{"compound": "BaAu2Se2 (barium gold selenide)", "space_group": "I4/mmm", "method": "GGA-PBE", "volume [Å³/atom]": 24.9}